DFT results

When an I atom (bonded to Si) of intact adsorbed SiH2I2 on pristine p(2×2)-reconstructed Si(100) with buckled dimers (adsorbed at a surface density of 0.85 × 10¹⁴ per cm²) is calculated with HSE06 ΔSCF on r2SCAN+rVV10 geometries (remark: its lab check passed, but had no case like this; at best metastable, as a reacted form is lower), the E_B(I 3d5/2) (adsorbate-free surface E_vac = 0, calibrated to one experimental line) is 625.63 eV.
When an I atom (bonded to Ti) of intact adsorbed TiI4 on a-Al2O3 (7.2 OH/nm²) (adsorbed at a surface density of 0.90 × 10¹⁴ per cm²) is calculated with HSE06 ΔSCF on r2SCAN+rVV10 geometries (remark: its lab check passed, but had no case like this; one small patch, and a learned potential made the glass; the surface is metastable, as it has a lower form; partly dissociated, with a bond stretched by over 18%; a bond of the surface opens), the E_B(I 3d5/2) (adsorbate-free surface E_vac = 0, calibrated to one experimental line) is 623.41 eV.
When an I atom (in HfI3; bonded to Hf) of the adsorbed product of the step O-H* + HfI4 → O-HfI3* + HI on hydroxylated monoclinic HfO2(-111) surface (2.3 terminal OH/nm², 2.3 bridging OH/nm²) (adsorbed at a surface density of 0.76 × 10¹⁴ per cm²) is calculated with PBEsol ΔSCF on r2SCAN+rVV10 geometries (remark: its lab check passed, but had no case like this; the product may have lower forms), the E_B(I 3d5/2) (adsorbate-free surface E_vac = 0, calibrated to one experimental line) is 624.10 eV.
When an I atom (bonded to 3 Ru of the surface; one of 3 alike) of reacted SiI4 (split into ISi (on O and Ru) and 3 × I (on Ru)) on Ru(0001), with a quarter layer of O in hcp hollows (2×2) (coverage 0.99 per nm²) is calculated with RPBE ΔSCF on r2SCAN+rVV10 geometries (remark: its lab check passed, but had no case like this; other products may be lower), the BE(I 3d5/2) relative to the Fermi edge with single-line experimental calibration is 619.76 eV.
We ran PBEsol ΔSCF on r2SCAN+rVV10 geometries on an I atom (bonded to Si of the surface) of reacted HfI4 (split into HfI3 (on O) and I (on Si)) on amorphous SiO2 with 4.1 Si-CH3 per nm² (coverage 0.69 per nm²) (remark: its lab check passed, but had no case like this; one small patch, and a learned potential made the glass; other products may be lower) and found that its E_B(I 3d5/2) (adsorbate-free surface E_vac = 0, calibrated to one experimental line) is 624.95 eV.
We ran PBEsol ΔSCF on r2SCAN+rVV10 geometries on an I atom (bonded to 3 Ir of the surface; one of 2 alike) of reacted SiH2I2 (split into SiH (on Ir), H (on Ir) and 2 × I (on Ir)) on uncovered (111) face of iridium (adsorbed at a surface density of 0.98 × 10¹⁴ per cm²) (remark: its lab check passed, but had no case like this; other products may be lower) and found that its BE(I 3d5/2) relative to the Fermi edge with single-line experimental calibration is 619.94 eV.
When an I atom (bonded to Hf, and to 2 Mo of the surface) of intact adsorbed HfI4 on Mo(110) surface with a 1/2 ML (2×1) oxygen overlayer in threefold sites (adsorbed at a surface density of 0.89 × 10¹⁴ per cm²) is calculated with r2SCAN ΔSCF on r2SCAN+rVV10 geometries (remark: its lab check passed, but had no case like this), the BE(I 3d5/2) relative to the Fermi edge with single-line experimental calibration is 619.53 eV.
We ran RPBE ΔSCF on r2SCAN+rVV10 geometries on an I atom (bonded to C) of gaseous iodomethane (CH3I) (free gas-phase molecule) and found that its I 3d5/2 core ionization energy (vacuum-level reference, calibrated using one measured peak) is 626.71 eV and its I 3d5/2 core-level shift with respect to H-bound I in gaseous HI is -0.85 eV.
When an I atom (bonded to 2 Ni and Al of the surface) of reacted HI (split into I (on Al and Ni) and H (on Ni)) on bare NiAl(110) (coverage 1.08 per nm²) is calculated with PBEsol ΔSCF on r2SCAN+rVV10 geometries (remark: its lab check passed, but had no case like this; other products may be lower), the BE(I 3d5/2) relative to the Fermi edge with single-line experimental calibration is 619.90 eV.